Simulation summary

crystal	space group	experiment	method	remark	calculated energy gap [eV]
Gd2O6U	P-3m1	-	hybrid DFT (HSE06)	-	3.22
Ga3O6Sc	Cm	-	DFT (r2SCAN)	-	3.41
Ga3InSb4	P-43m	Ga0.75In0.25Sb (alloy, F-43m): band gap 0.5 eV (polycrystal, 300 K, electrical and optical)	hybrid DFT (HSE06)	-	0.52
CuMgO4Sb	Imma	-	DFT (r2SCAN)	-	0.00
O4PdZn3	P42/mmc	-	hybrid DFT (HSE06)	-	1.79
Ga3InTe4	P3m1	-	hybrid DFT (HSE06)	-	0.90
MgSi2Sm2	P4/mbm	-	DFT (r2SCAN)	4f levels left out	0.00
Ba3CdSi2	P21/c	-	hybrid DFT (HSE06)	-	0.77
BaHf3S18Sb3ScTa2	P321	-	DFT (r2SCAN)	-	1.39
AuO12P3Ti2	R-3c	-	hybrid DFT (HSE06)	-	3.27
CdGe3Se4	R3m	-	hybrid DFT (HSE06)	-	0.00
O19PbTa7	P2	-	hybrid DFT (HSE06)	-	1.88